1. wurtzite GaN [P63mc], Pt on Ga's site: DFT-r2SCAN nearest-neighbor Pt-N distance (charge state 0) 2.10 angstrom, distance of the Pt atom from the lattice site, charge 0 0.03 angstrom, nearest-neighbor Pt-N distance (charge state -1) 2.07 angstrom, distance of the Pt atom from the lattice site, charge -1 0.36 angstrom, nearest-neighbor Pt-N distance (charge state -2) 2.06 angstrom, distance of the Pt atom from the lattice site, charge -2 0.56 angstrom